DFT results

formula, space group, theory, energy of mixing from ZrPtSi and ZrPtGe in the Pnma structure [meV/atom]
Zr4Pt4SiGe3, Pm, DFT-PBEsol, -2.704